Computed values

Crystal  System  Theory  N(E) within ~0.2 eV of EF [states/eV per atom]
Nb2In5  (100)-oriented film, thickness ~10 Å, Zn replacing the outermost In atoms  mBEEF  0.801